DFT results

Within r2SCAN ΔSCF on r2SCAN+rVV10 geometries, a surface Cu atom (bonded to 9 Cu, and to Al and Br of the adsorbate; 0.1 Å below the adsorbate-free surface's top heavy atom) beside intact adsorbed AlBr3 on bare Cu(111) slab (at a coverage of 1.14/nm²) (remark: its lab check passed, but had no case like this) is found to have a Cu 2p3/2 binding energy (referenced to the Fermi level, calibrated to one measured line) of 933.01 eV, a Cu 2p3/2 relative binding energy (substrate line set to zero) of 0.20 eV, an initial-state contribution to the Cu 2p3/2 core-level shift relative to the substrate peak of 0.14 eV and a final-state contribution to the Cu 2p3/2 core-level shift relative to the substrate peak of 0.06 eV.